formula	symmetry	functional	volume per atom [Å3/atom]
HfSn₂F₈	C2/m, monoclinic	r2SCAN+rVV10	16.6